Computed values

barium zinc lead silicide Ba$_3$Zn$_2$Pb$_2$Si$_2$ [Cm, no. 8] by GGA-PBEsol -> density of states within about 0.2 eV of the Fermi energy 0.300 states/eV per atom, polycrystalline shear modulus in the Voigt-Reuss-Hill approximation 28.65 GPa, VRH Young's modulus 70.09 GPa, Poisson's ratio from the Hill-averaged bulk and shear moduli 0.223, speed of sound (longitudinal, polycrystalline) 3.552 km s⁻¹, polycrystalline shear wave velocity 2.120 km s⁻¹
TaTiCo4Mo2 [P-4m2] by GGA-PBEsol -> atomic volume 12.8 Å3/atom
Fe-Ni compound FeNi$_5$ [P-62m, no. 189] by GGA-PBEsol -> K$_0$ 226 GPa
AlB$_4$P$_4$Sb [Imm2, no. 44] by mBEEF (remark: doubtful: the gap is so narrow that the bands may be crossed or inverted) -> theoretical E$_g$^dir 0.128 eV
Pt3Ir2Al [Cmmm] by HSE06 hybrid DFT -> density of states within about 0.4 eV of the Fermi energy 0.727 states/eV per atom
PbC$_2$O$_4$ (lead oxalate) [C2/c, no. 15], +1.6% biaxial strain in the (010) plane by HSE06 hybrid DFT -> theoretical band-gap energy 4.34 eV
Cd$_2$BO$_3$F [R-3c, no. 167] by r2SCAN meta-GGA -> atomic volume 20.6 Å3/atom
Fe-Ru-Zn compound FeRuZn$_6$ [Cmcm, no. 63] by GGA-PBEsol -> density of states within about 0.4 eV of the Fermi energy 0.360 states/eV per atom, maximum site-projected spin moment 2.060 μB
Cd$_3$ZnSeTe$_3$ [P3m1, no. 156] by DFT-LDA -> theoretical E$_g$^dir 0.279 eV
U-Co-Ni-In compound UCo$_2$Ni$_2$In [Imm2, no. 44] by r2SCAN meta-GGA -> unit-cell edge length a 4.812 angstrom, lattice parameter b 4.952 angstrom, cell length c 6.930 angstrom, ρ$_{calc}$ 11.83 g/cm^3, average nearest-neighbour interatomic distance 2.549 angstrom
niobium nitride Nb$_4$N$_3$ [Cmmm, no. 65] by PET-MAD-S 1.6 (machine-learned potential) -> polycrystalline shear modulus in the Voigt-Reuss-Hill approximation 112.5 GPa, VRH Young's modulus 295.1 GPa, Poisson's ratio from the Hill-averaged bulk and shear moduli 0.311, speed of sound (longitudinal, polycrystalline) 7.072 km s⁻¹, polycrystalline shear wave velocity 3.702 km s⁻¹, θ$_D$^el 539.3 K
AlSbSe [Cm] by r²SCAN+rVV10 -> formation energy from the elements -0.55 eV per atom
BiCo2F9 [P321] by GGA-PBEsol -> density of states within about 0.4 eV of the Fermi energy 0.659 states/eV per atom, spin polarisation in the vicinity of the Fermi level -57.94 %, maximum site-projected spin moment 3.000 μB
vanadium cadmium nitride V$_3$CdN$_2$ [P6$_3$/mmc, no. 194] by r2SCAN meta-GGA -> density of states within about 0.4 eV of the Fermi energy 0.645 states/eV per atom
GaAl$_5$P$_5$As [P3m1, no. 156] by HSE06 hybrid DFT -> theoretical band-gap energy 1.96 eV
titanium molybdenum germanide TiMo$_2$Ge$_2$ [P4/mbm, no. 127] by PET-MAD-S 1.6 (machine-learned potential) -> softest optical mode frequency at q = 0 (negative if unstable) -78.25 cm-1